monoclinic (P21/c) Hf0.5Zr0.5O2 with Sr on 3.12% of the cation sites and compensating vacancies on 1.56% of the O sites, clamped to the polar phase's (001) plane at +2% biaxial strain, in its own lowest orientation, one quasi-random Zr16Hf15SrO63 cell / LDA (remark: not checked against measurements) / energy relative to the polar Pca21 film -60.1 meV per formula unit
polar orthorhombic (Pca21) HfO2 with Y on 6.25% of the cation sites and compensating vacancies on 1.56% of the O sites, clamped to the polar phase's (111) plane at -1% biaxial strain, in its own lowest orientation, one quasi-random Hf30Y2O63 cell / HSE06 on r2SCAN+rVV10 geometries (remark: not checked against measurements) / energy relative to the polar Pca21 film -0.3 meV per formula unit